a fit to the RPA's screening (on r²SCAN's bands) run on CsAgCdS2 (Cmme, #67) finished: screening parameter = 1.24 Å⁻¹
a fit to the RPA's screening (on r²SCAN's bands) run on MgGa2Te4 (I-42m) finished: screening parameter = 1.14 Å⁻¹
a fit to the RPA's screening (on r²SCAN's bands) run on SrGa2I4 (Cmmm) finished: screening parameter = 1.10 Å⁻¹
a fit to the RPA's screening (on r²SCAN's bands) run on Cs2NbSbO6 (P2_1/m, #11) finished: screening parameter = 1.30 Å⁻¹